According to GGA-PBE, SnTiSrBaO6 (Pmmm) has a volume per atom of 13.5 Å^3/atom.

At the rSCAN level, ZrAsBr (P3m1) (remark: doubtful: it includes the strain energy of another functional's geometry) shows a formation energy of -1.18 eV atom⁻¹.

According to PBE+U, the (100) surface of Zn2SeS (Pmn21) (7.8 Å film) (remark: doubtful: it includes the strain energy of another functional's geometry) has a γ_surf of 0.31 J/m^2.

At the GGA-PBEsol level, GaAl6N7 (R3m) shows a lattice parameter along the a axis of 3.108 angstrom and a length of lattice vector c of 53.28 angstrom.

At the GGA-PBEsol level, TiAgSc2N4 (P-6m2) shows a density of states N(E) averaged over approximately EF ± 0.4 eV of 0.212 states/eV per atom.

At the HSE06 level, a sheet of CrAsS4 (remark: not the ground state) shows an E_vac − E_CBM of 5.16 eV.

At the MACE-MPA-0 (machine-learned potential) level, ZnCdSnMgO4 (Pmmm) shows a bulk modulus K of 119 GPa.

According to GGA-PBEsol, the (111) surface of AuPt3 (Pm-3m) (11.6 Å slab) (remark: doubtful) has a density of states N(E) averaged over approximately EF ± 0.2 eV of 1.099 states/eV per atom.

At the GGA-PBE level, GaScO3 (R32) (remark: doubtful: it includes the strain energy of another functional's geometry) shows a formation energy of -2.61 eV atom⁻¹.

According to GGA-PBE, the (110) surface of PtSnS4 (Imma) (7.6 Å slab) has an ionisation energy of 5.74 eV.

At the r2SCAN+D3(BJ) level, SnVSe4 (P2/m) shows a lattice parameter along the a axis of 5.887 angstrom, a lattice constant b of 3.611 angstrom, a length of lattice vector c of 6.578 angstrom, a theoretical density of 5.766 g/cc, a mean NN distance of 2.562 angstrom and a β (conventional cell) of 90.25 °.

According to GGA-PBEsol, the (001) surface of CdO (Fm-3m) (7.0 Å film) has a calculated VBM–CBM gap of 0.00 eV. As measured, bulk CdO (Fm-3m) has an optical gap of 2.5 eV.

At the GGA-PBEsol level, a neutral Cd-on-Ti antisite (site 1 of 2) in MgCdTi2O6 (R3) (40-atom cell) shows a calculated largest gap near EF of 2.689 eV and a calculated HOMO-LUMO energy gap ΔEHL of 0.281 eV.

At the r²SCAN level, a neutral Sb vacancy (site 1 of 2) in AgAlSb4O12 (P2/m) (36-atom cell) (remark: doubtful) shows a density of states N(E) averaged over approximately EF ± 0.4 eV of 0.358 states/eV per atom.

According to PET-OMat-S (machine-learned potential), the (010) surface of NiFeB2 (Pmn21) (10.4 Å slab) has a γ_surf of 2.10 J/m^2.

According to GGA-PBEsol, vanadium at the Fe position in FeCo2Si (Fm-3m) (sublattice concentration 1/8) (remark: doubtful) has a density of states N(E) averaged over approximately EF ± 0.4 eV of 0.842 states/eV per atom and a spin polarization near the Fermi level of -35.80 %.